r2SCAN gives calcium indium phosphide (CaIn2P2) (space group P6_3/mmc, no. 194) a 298 K rms displacement ⟨u_c²⟩^(1/2) of calcium atoms of 0.105 Å, a 298 K rms displacement ⟨u_⊥c²⟩^(1/2) of calcium atoms of 0.097 Å, a 298 K rms displacement ⟨u_c²⟩^(1/2) of indium atoms of 0.091 Å, a 298 K rms displacement ⟨u_⊥c²⟩^(1/2) of indium atoms of 0.097 Å, a 298 K rms displacement ⟨u_c²⟩^(1/2) of phosphorus atoms of 0.096 Å and a 298 K rms displacement ⟨u_⊥c²⟩^(1/2) of phosphorus atoms of 0.084 Å.